Q: What does r2SCAN give for an O atom (bonded to 3 Ga; 2.98 Å from the defect) at interstitial H (charge -1; as a hydroxyl; nearest metals Ga at 2.3 Å, Zn at 2.4 Å, Ga at 2.5 Å, Ga at 2.6 Å and Ga at 2.7 Å) in amorphous gallium zinc oxide with an atomic Ga:Zn ratio of 5:1 (remark: not checked against measurements; a learned potential made the glass; metals trap two of the electrons, and in HSE06 such forms are almost never as stable as charge +1; includes a lasting rearrangement of the glass; without the cell's charged background, about 0.2 eV higher per unit of positive charge; with the core hole its sign may differ)?
A: The initial-state contribution to the O 1s binding energy shift from the average over O atoms in the defect-free film is -0.06 eV and the initial-state contribution to the O 1s binding energy shift, referenced to the same atom with no defect present is -0.39 eV.

Task: estimate the r2SCAN+rVV10 result for a free-standing (110) slab of monoclinic (P21/c) ZrO$_{2}$ with 8 cation layers (at -1.5% biaxial strain, bare) (remark: not checked against measurements; the k-mesh can miss a band edge).
Answer: χ (bulk CBM, two-surface average) 1.87 eV

Q: What does PBEsol + non-self-consistent spin-orbit coupling on rescaled r2SCAN geometries give for a freestanding 2.37 nm thick membrane with (100) surface orientation, made of molybdenum (Mo) (space group Im$\bar{3}$m, no. 229) (15 atomic layers, 300 K, current along [001]) (remark: not checked against measurements)?
A: The conductance per unit width in the ballistic limit is 24.3 G₀/nm, the ballistic conductance per unit area is 0.801 ×10¹⁵ S/m², the ballistic G/A as a fraction of the bulk value is 0.619 and the ratio of electrical conductivity to that of the bulk for a common constant relaxation time is 0.399.

Task: estimate the transition-state theory on optB88-vdW//r2SCAN+rVV10 result for the reaction [C6H6N]* + TiCl4 → Cl* + [C6H6N]TiCl3 at a full inhibitor layer of aniline (bound by aniline → C6H6N* + ½ H2; 4.5 per nm²) on bare TiN(100) surface (1.78 nm² cell, gas at 10 Pa) (remark: not checked against measurements; from a constrained structure, not a true saddle; the true top may be higher; with estimated vibrations).
Answer: log10 of the reaction probability at 250 °C -25.6

Task: estimate the PBE0-D3(BJ) on r2SCAN+rVV10 geometries result for the reaction Si-H + H2O → Si-OH + H2 of one molecule with one Si-H bond in hydrogenated amorphous silicon nitride (a-SiN:H, 20 at.% H, Si$_{44}$N$_{62}$H$_{26}$ supercell) (at one 1.48 Å bond picked as typical, with the attacked Si bonded to H at 1.48, N at 1.73, N at 1.74 and N at 1.81 Å, and the leaving H to 1 Si) (remark: the same calculation in r2SCAN+rVV10 missed its lab check on reaction energies; the glass is a bond-switching model).
Answer: ΔE$_{r}$ (free gas + empty glass → reacted glass + free gaseous byproduct, < 0 if favorable) -0.92 eV

Q: What does HSE06 on r2SCAN geometries give for Cu interstitial in a-In$_{2}$O$_{3}$ (Fermi level at mid-gap) (remark: not checked against measurements; a learned potential made the glass)?
A: The preferred charge state is 2 e.

Task: estimate the r2SCAN+rVV10 result for a 3-atom Al cluster on Ru(0001), with a full layer of H in fcc hollows (lowest form found, unreacted with the surface) (remark: this method missed its lab check; rests on an intact structure that is metastable against reacting with the surface).
Answer: cluster binding energy per atom vs. separated adatoms on the surface (positive = bound) 0.49 eV, detachment energy of one atom to an isolated adatom 0.70 eV, E$_{form}$ per atom (vs. bulk metal) 0.24 eV and per-atom atomization energy of the supported cluster, to free atoms and the bare surface 3.50 eV

Task: estimate the PBEsol result for interstitial Be in monoclinic HfO2 (space group P21/c) (in the lowest form on its migration path) (remark: a rival form or path lies close; not checked against measurements).
Answer: lowest principal value of the elastic dipole tensor for q = +2, E$_{F}$ = E$_{VBM}$ (positive = expansive) -4.5 eV, intermediate principal value of the elastic dipole tensor (positive = expansive) for charge state +2, Fermi level at the VBM 1.7 eV and maximum principal elastic dipole, charge +2, E$_{F}$ − E$_{VBM}$ = 0 (positive for expansion) 13.1 eV

Task: estimate the transition-state theory on r2SCAN+rVV10 result for the reaction Si-O + NH3 → Si-NH2 + H-O of one molecule with one Si-O bond in organosilicate glass (SiCOH) with 25% of its bridges as Si-CH$_{2}$-Si (Si$_{32}$C$_{16}$O$_{48}$H$_{32}$ model) (at one 1.62 Å bond picked for a low product, with the attacked Si bonded to 4 O, and the leaving O to 2 Si at an angle of 131° to the bond) (remark: not checked against measurements; the glass is a bond-switching model; may be several orders of magnitude too high; no tunnelling or back reaction).
Answer: log₁₀ k (k in s⁻¹, from the reactant complex, 25 °C) -38.3 and reaction rate per bond at 25 °C in equilibrium with a gas reservoir at 1 bar (log10 of the value in s⁻¹) -38.3

Q: What does rev-vdW-DF2 give for a 5-atom Pt cluster on bare α-Al2O3(0001) (lowest form found, unreacted with the surface) (remark: the same calculation in r2SCAN+rVV10 missed its lab check)?
A: The cluster binding energy per atom vs. separated adatoms on the surface (positive = bound) is 1.68 eV, the detachment energy of one atom to an isolated adatom is 1.89 eV, the E$_{form}$ per atom (vs. bulk metal) is 1.79 eV and the fragmentation energy into adsorbed clusters of 3 and 2 atoms is 2.59 eV.

Task: estimate the r2SCAN+rVV10 result for antipolar orthorhombic (Pbca) ZrO2 with Ti on 37.5% of the cation sites (stress-free, one quasi-random Zr20Ti12O64 cell) (remark: not checked against measurements).
Answer: minimum pseudocubic lattice parameter 4.899 angstrom, intermediate-length cell edge in the pseudocubic setting 4.980 angstrom and length of the longest pseudocubic cell edge 5.150 angstrom

Task: estimate the B2GP-PLYP-D3(BJ)//ωB97X-D3(BJ) result for the gas-phase dissociative ionization e⁻ + AlCl(NEt2) → AlCl⁺ + NEt2 + 2 e⁻ (remark: not checked against measurements).
Answer: thermochemical threshold at 0 K 11.05 eV